Computed values

crystal  space group  theory  remark  result
CuAg₅  P4/mmm, No. 123  r²SCAN  -  interband ε2 (3 eV) 2.5; interband ε2 (5 eV) 4.0
Ba₆As₃S  P2₁/c, No. 14  r2SCAN+rVV10  -  mean Bader charge (Ba) 1.21 e; mean Bader charge (As) -1.92 e; mean Bader charge (S) -1.52 e
Hf₅Ti  P-62m, No. 189  r²SCAN  -  resistivity times mean free path along worst axis 19.4 ×10⁻¹⁶ Ω m²
CeCuCd  P-62m  r²SCAN  -  electrons per atom (filled shells, Ce 5d) 2.5; band centre from the Fermi level (filled shells, Ce 5d) -1.88 eV; electrons per atom (filled shells, Ce 4f) 1.2; band centre from the Fermi level (filled shells, Ce 4f) -0.28 eV; electrons per atom (filled shells, Cu 3d) 9.7; band centre from the Fermi level (filled shells, Cu 3d) -3.19 eV
BiNi₄O₈  R-3, No. 148  r2SCAN+U  -  volume 11 Å³/atom
K3TmSi2O7  P63/mcm  r²SCAN  -  nearest neighbours (Si–O) 1.62 Å; nearest neighbours (Tm–O) 2.20 Å; nearest neighbours (K–O) 2.73 Å
BaTiAs₂  Cmcm, No. 63  r2SCAN+rVV10  elastically unstable  elastic constant (C44) 12.8 GPa; elastic constant (C55) 34.6 GPa; elastic constant (C66) -18.1 GPa
Cu₂Zn₃Al  Fddd, No. 70  r²SCAN  -  mean Bader basin volume (Cu) 14.3 Å³; mean Bader basin volume (Zn) 13.6 Å³; mean Bader basin volume (Al) 9.2 Å³
Rb₂Au₂Pb  C2/c, No. 15  r²SCAN  -  permittivity at 633 nm (ε1) 0.54; permittivity at 633 nm (ε2) 13
Sc₄GaTe₃  P2/c, No. 13  r²SCAN  -  volume 25 Å³/atom
Ba2Mn2S5  P4/mmm  r²SCAN  -  elastic constant (C11) 86.8 GPa; elastic constant (C12) 72.7 GPa; elastic constant (C13) 29.4 GPa; elastic constant (C33) 68.9 GPa; elastic constant (C44) 18.3 GPa; elastic constant (C66) 33.4 GPa
NaAcNbN₃  C2/c, No. 15  r²SCAN  -  hole mass (at 10° from [10−1]) 0.54 m_e; hole mass (at 9° from [101]) 1.4 m_e; hole mass (along b) 4.7 m_e